Formula  System  Functional  Remark  Result
V_O near the SiO₂/GaN interface on the polar faces of GaN  a-SiO₂/GaN(0001) Ga-face, interface 1, 0.7 Å into the a-SiO₂, site bonded to 2 Ga and 1 Si  r²SCAN  one site in one model; one charge is only metastable; includes a wider rearrangement of the stack; the same calculation in HSE06 missed its lab check  Fermi level position above the GaN VBM where the stable charge state changes between -1 and -2 3.31 eV
Ga vacancy near the interface of Al2O3 on GaN(0001)  depth 3.4 Å in GaN, interface 1 = Ga-polar (0001) GaN meeting Al₂O₃, 4 N nearest neighbours  HISS  one site in one model; a metastable level in HSE06; the same calculation in HSE06 missed its lab check  Fermi level position above the GaN VBM where the stable charge state changes between 0 and -1 2.03 eV; Fermi level position above the GaN VBM where the stable charge state changes between -1 and -2 2.28 eV